{"compound": "hydroxylated m-HfO2(-111) (2.3 terminal OH/nm², 2.3 bridging OH/nm²)", "system": "reaction Mo(CO)6 → MoC6O6* (in which the surface's O-H bond parts), supercell area 1.31 nm², p_gas = 10 Pa", "method": "transition-state theory on r²SCAN+rVV10", "remark": "this method missed its lab check on sticking probabilities", "Arrhenius activation energy E_a with the adsorbed state as initial state, T = 250 °C [eV]": 0.54, "log10 of the forward prefactor in s⁻¹ at 250 °C, with the adsorbed state as the initial state": 11.7, "log10 k_fwd (k_fwd in s⁻¹, adsorbed reactant) at 250 °C": 6.5, "common logarithm of the rate coefficient for the reverse process (per second) at 250 °C": 5.6, "log10 of the site-normalised forward rate (s⁻¹) at 250 °C, reverse step neglected": 1.0}